| compound | case | functional | remark | result |
|---|---|---|---|---|
| bare TiN(100) | reaction Ru(EtCp)(NC4H4) → C11H12NRu* + H* (by C-H scission, on the surface's metal atoms; Ru(EtCp)(NC4H4) = (ethylcyclopentadienyl)(pyrrolyl)ruthenium) at a full inhibitor layer of acetylacetone (enol) (bound by Hacac → C5H7O2* + ½ H2; 3.4 per nm²), 1.78 nm² cell, gas at 10 Pa | transition-state theory on optB88-vdW//r2SCAN+rVV10 | not checked against measurements; from a constrained structure, not a true saddle; its electronic state is in doubt; the final products' energy is unknown; with estimated vibrations | log10 of the net rate per site in s⁻¹, ignoring competing reactions (150 °C) -51.3; log10 of the net rate per site in s⁻¹, ignoring competing reactions (250 °C) -41.7; log10 of the net rate per site in s⁻¹, ignoring competing reactions (350 °C) -35.1 |
| a-SiO<sub>2</sub> slab with 4.1 surface OH per nm² | reaction O-H* + Ru(EtCp)2 → O-Ru(EtCp)* + EtCpH (Ru(EtCp)2 = bis(ethylcyclopentadienyl)ruthenium) at a full inhibitor layer of phenylphosphonic acid (bound by PhPO3H2 + OH* → PC6H6O3* + H2O; 3.4 per nm²), surface cell area 1.45 nm², p = 10 Pa | transition-state theory on r2SCAN+rVV10 | not checked against measurements; a structure isn't fully relaxed; from a constrained structure, not a true saddle; one patch of a glass that a learned potential made; the final products' energy is unknown; the slab has a lower form; with estimated vibrations | log10 of the net rate per site in s⁻¹, ignoring competing reactions (150 °C) -115.5; log10 of the net rate per site in s⁻¹, ignoring competing reactions (250 °C) -94.0; log10 of the net rate per site in s⁻¹, ignoring competing reactions (350 °C) -79.4 |
| clean Mo(110) | reaction MoF6 → MoF5* + F* at a full inhibitor layer of butanal (bound by butanal → C4H7O* + ½ H2; 5.9 per nm²), less one molecule per cell,, surface cell area 1.54 nm², p = 10 Pa | transition-state theory on rev-vdW-DF2//r2SCAN+rVV10 | not checked against measurements; from a constrained structure, not a true saddle; other bonds change too; the adsorbed precursor is ionized, so this holds only at about one per cell; the inhibitors move aside, over an unknown barrier; the product can fall back, so it assumes a further step that takes 1 s; the top may be a constrained point on the way into the layer; with estimated vibrations | log10 of the net rate per site in s⁻¹, ignoring competing reactions (250 °C) 0.7; log10 of the net rate per site in s⁻¹, ignoring competing reactions (400 °C) -1.3; log10 of the net rate per site in s⁻¹, ignoring competing reactions (550 °C) -3.3 |
| Ru(0001) with a (2×2) overlayer of 0.25 ML O in hcp hollow sites | reaction [C6H6N]H* + Ru(EtCp)2 → [C6H6N]Ru(EtCp)* + EtCpH (Ru(EtCp)2 = bis(ethylcyclopentadienyl)ruthenium) at a full inhibitor layer of aniline (bound by aniline → C6H6N* + ½ H2; 4.0 per nm²), less one molecule per cell,, surface cell area 1.76 nm², p = 10 Pa | transition-state theory on r2SCAN+rVV10 | not checked against measurements; with estimated vibrations | log10 of the net rate per site in s⁻¹, ignoring competing reactions (150 °C) -18.9; log10 of the net rate per site in s⁻¹, ignoring competing reactions (250 °C) -15.4; log10 of the net rate per site in s⁻¹, ignoring competing reactions (350 °C) -13.0 |
| Co native oxide surface model: wurtzite CoO(0001), 5.7 OH/nm², all bridging | reaction MoCl5 → MoCl4* + Cl* at a full inhibitor layer of butylphosphonic acid (bound by BuPO3H2 → PC4H10O3* + H*; 2.8 per nm²), surface cell area 1.40 nm², p = 10 Pa | transition-state theory on r2SCAN+rVV10 | not checked against measurements; a product has no bond to the surface, and might desorb; from a constrained structure, not a true saddle; other bonds change too; the product can fall back, so it assumes a further step that takes 1 s; with estimated vibrations | log10 of the net rate per site in s⁻¹, ignoring competing reactions (250 °C) 1.1; log10 of the net rate per site in s⁻¹, ignoring competing reactions (400 °C) 0.9; log10 of the net rate per site in s⁻¹, ignoring competing reactions (550 °C) -0.9 |
| hydroxylated monoclinic HfO<sub>2</sub>(-111) surface with 2.3 terminal and 2.3 bridging OH groups per nm² | reaction O-H* + Ru(dmbd)(CO)3 → O-Ru(CO)3(dmbd·H)* (Ru(dmbd)(CO)3 = tricarbonyl(2,3-dimethylbutadiene)ruthenium), surface cell area 1.31 nm², p = 10 Pa | transition-state theory on HSE06-D3(BJ)//r2SCAN+rVV10 | r2SCAN+rVV10 missed its lab check on sticking probabilities; a lower path may exist; the product can fall back, so it assumes a further step that takes 1 s; with estimated vibrations | log10 of the net rate per site in s⁻¹, ignoring competing reactions (150 °C) -12.7; log10 of the net rate per site in s⁻¹, ignoring competing reactions (250 °C) -13.1; log10 of the net rate per site in s⁻¹, ignoring competing reactions (350 °C) -13.6; log10 of the net rate per site in s⁻¹, ignoring competing reactions (450 °C) -13.9 |
| clean W(110) | reaction C3H7O* → C3H6O + H* at a full inhibitor layer of isopropanol (bound by iPrOH → C3H7O* + ½ H2; 4.0 per nm²), in-plane cell area 1.48 nm² | transition-state theory on rev-vdW-DF2//r2SCAN+rVV10 | r2SCAN+rVV10 missed its lab check on layers' densities and losses; the loss may only thin the layer; with estimated vibrations | log10 of the net rate per site in s⁻¹, ignoring competing reactions (150 °C) 0.6; log10 of the net rate per site in s⁻¹, ignoring competing reactions (250 °C) 3.6; log10 of the net rate per site in s⁻¹, ignoring competing reactions (350 °C) 5.6; log10 of the net rate per site in s⁻¹, ignoring competing reactions (450 °C) 6.8 |
| amorphous Al2O3 with 7.2 F per nm² | reaction Mo(PhEt)2 → Mo(PhEt)* + PhEt (Mo(PhEt)2 = bis(ethylbenzene)molybdenum), 2.22 nm² cell, gas at 10 Pa | transition-state theory on r2SCAN+rVV10 | this method missed its lab check on sticking probabilities; a higher saddle may lie on the way; a lower path may exist; a structure isn't fully relaxed; one patch of a glass that a learned potential made; the saddle covers only part of the step; the slab has a lower form | log10 of the net rate per site in s⁻¹, ignoring competing reactions (150 °C) -15.8; log10 of the net rate per site in s⁻¹, ignoring competing reactions (250 °C) -12.0; log10 of the net rate per site in s⁻¹, ignoring competing reactions (350 °C) -10.0; log10 of the net rate per site in s⁻¹, ignoring competing reactions (450 °C) -8.6 |
| model native oxide of Mo: a-MoO<sub>3</sub>, 4.1 OH nm⁻² | reaction O-H* + Ru(tmm)(CO)3 → O-Ru(CO)3(tmm·H)* (Ru(tmm)(CO)3 = tricarbonyl(trimethylenemethane)ruthenium) at a full inhibitor layer of pyridine (bound by pyridine → C5H4N* + H*; 2.0 per nm²), less one molecule per cell,, surface cell area 1.46 nm², p = 10 Pa | transition-state theory on HSE06-D3(BJ)//r2SCAN+rVV10 | not checked against measurements; a structure isn't fully relaxed; from a constrained structure, not a true saddle; one patch of a glass that a learned potential made; the product can fall back, so it assumes a further step that takes 1 s; with estimated vibrations | log10 of the net rate per site in s⁻¹, ignoring competing reactions (150 °C) -8.5; log10 of the net rate per site in s⁻¹, ignoring competing reactions (250 °C) -9.4; log10 of the net rate per site in s⁻¹, ignoring competing reactions (350 °C) -10.1 |
| amorphous WO3 with 4.1 OH per nm² (a model of tungsten's native oxide), carrying the product of O-H* + MoCp2H2 → O-MoH2(C5H5)* + CpH | reaction MoH2(C5H5)* + H2 → MoH3(C5H5)* + H* (with that H on an atom that held the fragment), surface cell area 1.46 nm², p = 10 Pa | transition-state theory on rev-vdW-DF2//r2SCAN+rVV10 | not checked against measurements; a higher saddle may lie on the way; an unconfirmed saddle; its electronic state is in doubt; one patch of a glass that a learned potential made; the product can fall back, so it assumes a further step that takes 1 s | log10 of the net rate per site in s⁻¹, ignoring competing reactions (150 °C) -10.4; log10 of the net rate per site in s⁻¹, ignoring competing reactions (250 °C) -10.4; log10 of the net rate per site in s⁻¹, ignoring competing reactions (350 °C) -10.4; log10 of the net rate per site in s⁻¹, ignoring competing reactions (450 °C) -10.4 |
| disordered RuO<sub>2</sub> layer on Ru(0001), with 3.8 OH per nm² (a model of ruthenium's native oxide) | reaction C2H3O2* + H2O → AcOH + OH* at a full inhibitor layer of acetic acid (bound by AcOH + OH* → C2H3O2* + H2O; 3.8 per nm²), surface cell area 1.57 nm², p = 10 Pa | transition-state theory on rev-vdW-DF2//r2SCAN+rVV10 | r2SCAN+rVV10 missed its lab check on layers' densities and losses; a structure isn't fully relaxed; its electronic state is in doubt; one patch of a glass that a learned potential made; other bonds change too; the loss may only thin the layer; with estimated vibrations | log10 of the net rate per site in s⁻¹, ignoring competing reactions (150 °C) -4.0; log10 of the net rate per site in s⁻¹, ignoring competing reactions (250 °C) -1.9; log10 of the net rate per site in s⁻¹, ignoring competing reactions (350 °C) -0.6; log10 of the net rate per site in s⁻¹, ignoring competing reactions (450 °C) 0.2 |
| clean Cu(111) | reaction Ru(dmpd)2 → C14H21Ru* + H* (by C-H scission; Ru(dmpd)2 = bis(2,4-dimethylpentadienyl)ruthenium) at a full inhibitor layer of butanethiol (bound by BuSH → C4H9S* + ½ H2; 6.1 per nm²), less one molecule per cell,, surface cell area 1.48 nm², p = 10 Pa | transition-state theory on rev-vdW-DF2//r2SCAN+rVV10 | not checked against measurements; a higher saddle may lie on the way; a product has no bond to the surface, and might desorb; a surface atom is drawn up, over an unknown barrier; an unconfirmed saddle; assumes that the H is carried off; with estimated vibrations | log10 of the net rate per site in s⁻¹, ignoring competing reactions (150 °C) -38.4; log10 of the net rate per site in s⁻¹, ignoring competing reactions (250 °C) -31.2; log10 of the net rate per site in s⁻¹, ignoring competing reactions (350 °C) -26.3 |
| clean Pt(111) | reaction [C6H7N]* + Ru(tmm)(CO)3 → [C6H7N]Ru(tmm)(CO)2* + CO (Ru(tmm)(CO)3 = tricarbonyl(trimethylenemethane)ruthenium) at a full inhibitor layer of aniline (bound by aniline → aniline*; 1.8 per nm²), surface cell area 1.67 nm², p = 10 Pa | transition-state theory on rev-vdW-DF2//r2SCAN+rVV10 | not checked against measurements; a spectator ligand has slipped on or left its metal; an unconfirmed saddle; the product can fall back, so it assumes a further step that takes 1 s; the separated products may be too high; with estimated vibrations | log10 of the net rate per site in s⁻¹, ignoring competing reactions (150 °C) -2.2; log10 of the net rate per site in s⁻¹, ignoring competing reactions (250 °C) -2.2; log10 of the net rate per site in s⁻¹, ignoring competing reactions (350 °C) -3.1 |
| (0001) surface of β-Si<sub>3</sub>N<sub>4</sub> bearing 6.0 Si-H bonds and 6.0 NH groups per square nanometer | reaction Si-H* + Ru(tmm)(CO)3 → Si-Ru(CO)3(tmm·H)* (Ru(tmm)(CO)3 = tricarbonyl(trimethylenemethane)ruthenium), surface cell area 1.50 nm², p = 10 Pa | transition-state theory on HSE06-D3(BJ)//r2SCAN+rVV10 | r2SCAN+rVV10 missed its lab check on sticking probabilities; from a constrained structure, not a true saddle; the product can fall back, so it assumes a further step that takes 1 s; with estimated vibrations | log10 of the net rate per site in s⁻¹, ignoring competing reactions (150 °C) -20.8; log10 of the net rate per site in s⁻¹, ignoring competing reactions (250 °C) -17.3; log10 of the net rate per site in s⁻¹, ignoring competing reactions (350 °C) -16.0; log10 of the net rate per site in s⁻¹, ignoring competing reactions (450 °C) -15.8 |
| bare cubic TaN(100), distorted | reaction MoO2(acac)2 → C10H13MoO6* + H* (by C-H scission, on the surface's metal atoms; MoO2(acac)2 = bis(acetylacetonato)dioxomolybdenum), 1.54 nm² cell, gas at 10 Pa | transition-state theory on optB88-vdW//r2SCAN+rVV10 | r2SCAN+rVV10 missed its lab check on sticking probabilities; a structure isn't fully relaxed; assumes that the H is carried off; crowded by its periodic images; its electronic state is in doubt; other bonds change too; the adsorbed molecule has a nearly broken bond; the ideal slab's distortion is peculiar to this cell | log10 of the net rate per site in s⁻¹, ignoring competing reactions (150 °C) 4.2; log10 of the net rate per site in s⁻¹, ignoring competing reactions (250 °C) 4.1; log10 of the net rate per site in s⁻¹, ignoring competing reactions (350 °C) 4.1; log10 of the net rate per site in s⁻¹, ignoring competing reactions (450 °C) 4.0 |
| AlN(0001), with NH2 on three in four of the top Al atoms and NH3 on the rest, carrying the product of N-H* + MoOF4 → N-MoOF3* + HF | reaction MoOF3* + H2 → MoHOF2* + HF, 1.00 nm² cell, gas at 10 Pa | transition-state theory on r2SCAN+rVV10 | not checked against measurements; the polar slab has an unscreened field; the precursor's own reaction is doubtful; the reference surface relaxed to a lower form | log10 of the net rate per site in s⁻¹, ignoring competing reactions (150 °C) -14.2; log10 of the net rate per site in s⁻¹, ignoring competing reactions (250 °C) -10.7; log10 of the net rate per site in s⁻¹, ignoring competing reactions (350 °C) -8.6; log10 of the net rate per site in s⁻¹, ignoring competing reactions (450 °C) -7.0 |
| clean Co(0001) | reaction C2H5O* → C2H4O + H* at a full inhibitor layer of ethanol (bound by EtOH → C2H5O* + ½ H2; 5.4 per nm²), in-plane cell area 1.47 nm² | transition-state theory on optB88-vdW//r2SCAN+rVV10 | r2SCAN+rVV10 missed its lab check on layers' densities and losses; the loss may only thin the layer | log10 of the net rate per site in s⁻¹, ignoring competing reactions (150 °C) 2.0; log10 of the net rate per site in s⁻¹, ignoring competing reactions (250 °C) 4.2; log10 of the net rate per site in s⁻¹, ignoring competing reactions (350 °C) 5.6; log10 of the net rate per site in s⁻¹, ignoring competing reactions (450 °C) 6.7 |